Hf2Nb2CN3 in P2/m, neutral C-site vacancy (VC), 32-atom cell, from the pure elements by PET-OMAD-S (machine-learned potential) -> ΔE_f 1.18 eV
CaIrO3-type magnesium metasilicate, Cr incorporated on the Mg sublattice (CrMg), 1 in 12 by N12 (remark: doubtful) -> calculated widest band gap in the vicinity of the Fermi level 1.653 eV; vs expt.: undoped MgSiO3 (enstatite, Pbca): band gap = 8.8 eV (300 K, normal-incidence specular reflectance)